First-principles data

DFT-PBEsol predicts that KNaTaNbO6 [F-43m] (remark: doubtful: the cell and its end members may not have kept one structure) has a ΔE_mix vs. Fm3̄m K₂TaNbO₆ and Fm3̄m Na₂TaNbO₆ of 1.774 meV per atom.
DFT-PBEsol predicts that Ta₃V₃B₄ [P2/m] has an E_form of -0.68 eV per atom.
PBE0@PBE gives Be₂Zn₂Se₃Te [Pmm2] a calculated band gap of 3.10 eV.
PBE+D3(BJ) gives a sheet of WTe2 [Pmn21] (3 layers) an electronic density of states near the Fermi level (within about 0.2 eV) of 0.204 states/eV per atom.
DFT-PBEsol predicts that KFeCl₃(001) surface [Pnma] (7.1 Å film) has a highest spin magnetic moment among all atomic sites of 3.397 μ_B.
DFT-PBE predicts that Al3GaN4 [P63mc] has an average volume per atom of 10.9 Å³/atom.
WC gives molybdenum (Mo) a calculated band gap of 0.00 eV. As measured, it has a band gap of 0 eV (a metal, no gap).
MACE-MPA-0 (machine-learned potential) gives a neutral Te vacancy (next to 4 Ce and 1 La) in CeLaSb2Te2 [P4mm] (24-atom cell, from the pure elements) a defect formation enthalpy ΔHf of 2.84 eV.